Compound	Case	Method	Remark	Signed offset of the mobile cation above the layer's midplane [Å]
1L AgGaP2Se6 (CuInP2S6 prototype)	relaxed from a polar initial structure	r²SCAN	the same calculation in r2SCAN+rVV10 missed its lab check; it has no polar well	0.002